Calculated properties

Task: estimate the r2SCAN meta-GGA result for ZrAuAl₂ in P4/mmm.
Answer: density 8.17 g/cm³, energy above competing phases 33 meV/atom, cohesive energy 4.68 eV/atom and states at Fermi level 0.39 per eV per atom